| formula | space group | case | functional | remark | result | expt. |
|---|---|---|---|---|---|---|
| cubic Ge | Fd-3m, No. 227 | Ge-site Hf impurity at the 30-degree Shockley partial dislocation, Burgers vector 1/6⟨112⟩, line along ⟨110⟩, glide plane (111), core structure: glide set, with its core atoms paired along the line, one defect per 16.1 Å of line | HSE06 on r2SCAN geometries | not checked against measurements; an electronic state is unsure | lowest-formation-energy charge state in the dislocation core, E_F at midgap 0.00 e; most stable charge state in the bulk with the Fermi level at mid-gap 0.00 e | - |
| OH-terminated α-cristobalite SiO2(101), 4.9 single SiOH/nm² | - | reaction O-H* + SiMe3(OMe) → O-SiMe2(OMe)* + CH4 (first ligand exchange), slab model with a 1.63 nm² lateral cell | transition-state theory on r2SCAN+rVV10 | this method missed its lab check on barriers | log10[k(100 °C)/s⁻¹], starting from the adsorbed state -12.7; log10[k(200 °C)/s⁻¹], starting from the adsorbed state -7.5; log10[k(300 °C)/s⁻¹], starting from the adsorbed state -4.2; log10[k(400 °C)/s⁻¹], starting from the adsorbed state -1.8 | - |
| a-In–Ga–Zn–O with cation ratio In:Ga:Zn = 3:1:2 | - | O atom (bonded to 3 In; 3.97 Å from the defect) at interstitial H (charge -1; as H on metal; nearest metals In at 1.8 Å, In at 2.0 Å, In at 2.8 Å, In at 3.0 Å and In at 3.4 Å) | LAK on r2SCAN geometries | such values missed their lab check; a learned potential made the glass; usually not the lowest form at this charge; includes a lasting rearrangement of the glass | ¹⁷O quadrupole coupling C_Q (eQV_zz/h) 5.28 MHz | - |
| Cl⁻ production by DEA to gas-phase ScCl3(NH3) with ScCl2(NH3) as the neutral fragment | - | - | r2SCAN-D4//ωB97X-D3(BJ) | not checked against measurements | thermochemical threshold at 0 K 1.77 eV | - |
| Si | - | Pt_Si, charge +1, spin 1/2, about C3v symmetry, nucleus: Si with 3 Si at 2.35 to 2.38 Å and 1 Pt at 2.36 Å, 3.93 Å from the atom with the most spin, mean of 3 alike | PBEsol on HSE06 geometries | - | net spin within the atom's Voronoi cell 0.043 electrons | - |
| amorphous InGaZnO4 of low density (5.53 g/cm³) | - | metal with a share of the trapped electrons at an O vacancy (charge 0) | LAK on r2SCAN geometries | such values missed their lab check, which had only other elements; a learned potential made the glass; some sites may ionize in a larger cell; some sites include a lasting rearrangement of the glass | 25-site mean of the magnitude of C_Q = eQV_zz/h for In-115 where the atom in question is In 275 MHz; lowest absolute value of C_Q(¹¹⁵In) across 25 sites occupied by indium 93 MHz; largest absolute ¹¹⁵In quadrupole coupling constant C_Q among 25 sites where the atom is In 437 MHz; 1σ variation over 25 In sites in the unsigned ¹¹⁵In NMR quadrupolar coupling C_Q 85 MHz; average magnitude of C_Q = e²qQ/h for ¹¹⁵In over the 3 sites with In–O coordination number 3 301 MHz; average magnitude of C_Q = e²qQ/h for ¹¹⁵In over the 20 sites with In–O coordination number 4 274 MHz | - |
| clean α-Al2O3(0001) | - | C atom (in C4H12NSi; bonded to 3 H and C; one of 2 alike) of reacted SiH3(NEt2) (split into C4H12NSi (on Al and O) and H (on Al)), areal coverage of 0.73 per square nanometer | r2SCAN ΔSCF on r2SCAN+rVV10 geometries | not checked against measurements; other products may be lower | core-level C 1s binding-energy shift (relative to C bonded to 3 H and C in gaseous SiH3(NEt2)) -0.48 eV; initial-state part of the C 1s shift (relative to C bonded to 3 H and C in gaseous SiH3(NEt2)) 0.36 eV; final-state (screening) part of the C 1s shift (relative to C bonded to 3 H and C in gaseous SiH3(NEt2)) -0.84 eV | - |
| AlSb | F-43m | Zn on Al's site | r2SCAN+rVV10 with HSE06 band edges | this method missed its lab check | maximum stable charge state, q_max 0.00 e; lowest charge state that is stable -1 e | - |
| aqueous cleavage of the Si-O bond of SiF2-O in the ring SiF2O(SiH2O)2 (a cluster model of strained SiO2) by water | - | 3 additional explicit water molecules, pure water, associative mechanism | r2SCAN-D4/SMD//B3LYP-D4 | this method missed its lab check | reactant-complex free energy at 25 °C, referenced to the free reactants 14.6 kJ/mol; G_rel of the 1st TS (forming Si–O bond, 25 °C, zero at separated reactants) 35.6 kJ/mol; Gibbs free energy of the first intermediate (adduct) relative to the separated reactants at 25 °C 27.2 kJ/mol; Gibbs energy ΔG of transition state 2 (transfer of hydrogen) relative to the infinitely separated reactants at 25 °C 20.7 kJ/mol; ΔG of the second intermediate vs. separated reactants (adduct, 25 °C) 20.7 kJ/mol; relative Gibbs energy of TS3 (Si-O scission and H transfer, 25 °C, separated reactants = 0) 25.5 kJ/mol | - |
| O1 Zn1 | - | V_Zn, charge +1, spin 3/2, about C3v symmetry, nucleus: Zn with 4 O at 1.96 to 1.98 Å, 4.84 Å from the atom with the most spin, mean of 6 alike | DD-PBE0 on HSE06 geometries | - | net spin within the atom's Voronoi cell 0.001 electrons | - |
| AlB2-type ScB2 | P6/mmm | - | RPBE//rev-vdW-DF2 | not checked against measurements | formation energy per atom -0.8 eV atom⁻¹ | formation enthalpy = -63.3 kcal/mol (298 K) |
| Au single atom on freestanding graphene with a one-hexagon pore whose 6 edge atoms are singly passivated by H | - | - | RPBE on r2SCAN+rVV10 geometries | not checked against measurements | cross-layer diffusion barrier starting at the landing site 1.65 eV | - |
| aqueous conversion of [CeF5(H2O)2]⁻ (pentagonal bipyramidal, singlet) to [CeF5]⁻ (trigonal bipyramidal, singlet) | - | reaction balanced with liquid water | LC-ωPBE-D3(BJ)/SMD//B3LYP-D4 with no outer waters | not checked against measurements | change in standard Gibbs free energy at 25 °C -14.9 kJ/mol | - |
| NbF5* + Si* -> NbF4* + SiF* step on the Si-terminated NbSi2(10-12) slab | - | - | harmonic transition-state theory on rev-vdW-DF2 | this method missed its lab check on barriers | base-10 logarithm of the per-site forward rate constant in s⁻¹ at 200 °C and unit coverages 6.3; base-10 logarithm of the per-site forward rate constant in s⁻¹ at 300 °C and unit coverages 7.4; base-10 logarithm of the per-site forward rate constant in s⁻¹ at 400 °C and unit coverages 8.3; log10 k_b (s⁻¹ per site, unit coverages) at 300 °C -2.4 | - |
| unsupported 3-cation-layer Hf0.5Zr0.5O2 (111) slab cleaved from the centrosymmetric orthorhombic Pbcn phase | - | orientation given in the axes of a 4.9 × 5.7 × 5.2 Å cell, Hf planes alternating with Zr planes, both faces clean | one-shot HSE06 on r2SCAN+rVV10 orbitals and geometries | not checked against measurements; it may have no barrier to the lower form; only metastable; the k-mesh can miss a band edge | ionization energy of the surface with the higher vacuum level 7.80 eV; depth of the valence band maximum below the lower of the two surface vacuum levels 7.71 eV; EA (higher-vacuum-level surface) 2.27 eV; lower-vacuum-level-side electron affinity 2.18 eV; calculated E_gap (counting any surface states) 5.5 eV | - |
| bare Ru(0001) slab | - | reaction C5H7O2* + H2O → Hacac + OH* at a full inhibitor layer of acetylacetone (enol) (bound by Hacac → C5H7O2* + ½ H2; 2.5 per nm²), at a gas pressure of 10 Pa, in a 1.57 nm² simulation cell | transition-state theory on optB88-vdW//r2SCAN+rVV10 | r2SCAN+rVV10 missed its lab check on layers' densities and losses | Arrhenius activation energy of the gaseous product's desorption step, 250 °C 1.06 eV; base-10 logarithm of the product desorption rate constant in s⁻¹ at 250 °C 9.6 | - |
| the gas-phase dissociative electron attachment e⁻ + Si(NH2)(NMe2)3 → Si(NMe2)3 + NH2⁻ | - | - | B2GP-PLYP-D3(BJ)//ωB97X-D3(BJ) | not checked against measurements | thermochemical threshold at 0 K 4.04 eV | - |
| amorphous Si3N4 with surface densities of 4.3 NH2 and 4.3 NH per nm² | - | reaction N-H* + MoCl5 → N-MoCl4* + HCl at a full inhibitor layer of CF3COOH (bound by CF3COOH + NH2* → C2O2F3* + NH3; 3.4 per nm²), less one molecule per cell,, 1.16 nm² of surface per supercell | r2SCAN+rVV10 | one patch of a glass that a learned potential made; the slab has a lower form | QTAIM charge of the reacting N atom at the transition state -1.60 e; QTAIM charge of the reacting H atom at the transition state 0.39 e; QTAIM charge of the reacting Mo atom at the transition state 2.13 e; QTAIM charge of the reacting Cl atom at the transition state -0.37 e | - |
| zinc-blende Ge0.5Si0.5 | F-43m, No. 216 | Hf_Si, modeled as ordered, uncharged defect | r2SCAN | - | Hf off-site displacement Δr 0.00 angstrom | - |
| surface reaction CH2NH2_ads → CH2_ads + NH2_ads at the Al/Co-terminated (110) surface of CoAl | - | - | harmonic transition-state theory on optB88-vdW//rev-vdW-DF2 | the same calculation in rev-vdW-DF2 missed its lab check on barriers | log10 of the rate constant of the forward reaction in s⁻¹ at 200 °C 7.4; log10 of the rate constant of the forward reaction in s⁻¹ at 300 °C 8.5; log10 of the rate constant of the forward reaction in s⁻¹ at 400 °C 9.3; log10 k_b (s⁻¹ per site, unit coverages) at 300 °C 4.1 | - |
| the gas-phase dissociative ionization e⁻ + IrCp(NCMe) → IrCp⁺ + MeCN + 2 e⁻ | - | NCMe: acetonitrile | r2SCAN-D4//ωB97X-D3(BJ) | not checked against measurements | thermochemical threshold at 0 K 8.60 eV | - |
| single Os vacancy on Si-terminated OsSi(111) (CsCl type) | - | without reconstruction, thermodynamically most stable termination | PBEsol | the same calculation in r2SCAN missed its lab check on pure metals' adatoms; a lower path may exist; this ideal face wouldn't be stable in equilibrium | activation energy for migration 3.28 eV; effective diffusion barrier, formation energy plus migration barrier, stoichiometric crystal at 300 °C 4.05 eV | - |
| polar orthorhombic (Pca21) HfO2 with Lu on 6.25% of the cation sites and compensating vacancies on 1.56% of the O sites | - | (001) layer biaxially strained by 0%, one Hf30Lu2O63 quasirandom cell, no configurational averaging | HSE06 on r2SCAN+rVV10 geometries | not checked against measurements | calculated E_gap (counting any defect levels) 5.0 eV | - |
| isolated neutral B–Sb atom pair | - | lowest electronic state found, interaction energy divided by the bare nuclear Coulomb repulsion | scalar-relativistic r2SCAN | not checked against measurements | interatomic screening function at 0.4 Å separation 0.111; interatomic screening function at 0.45 Å separation 0.0924; interatomic screening function at 0.5 Å separation 0.0772; interatomic screening function at 0.6 Å separation 0.0533; interatomic screening function at 0.7 Å separation 0.0366; interatomic screening function at 0.8 Å separation 0.0255 | - |